Simulation summary

HfSn₂SiO₈ in Immm, Hf(Sn)⁰ defect, 24-atom cell, from the pure elements by SevenNet-0 (machine-learned potential) → defect formation energy -5.50 eV
Ti₃Ta₄SiC₄ in P3m1, Ta(Ti)⁰ defect (site 3 of 3), 48-atom cell, from the pure elements by PET-MAD-S 1.6 (machine-learned potential) → defect formation energy 0.61 eV
CdCrF₆ in R3̄, Cd(Cr)⁰ defect, 32-atom cell, from the pure elements by DFT-PBEsol → defect formation energy 5.15 eV
Au₃Cu₇ in P1̄, V(Cu)⁰ defect (site 4 of 4), 30-atom cell, Cu-rich by vdW-DF-cx (remark: doubtful: it includes the strain energy of another functional's geometry) → defect formation energy 1.14 eV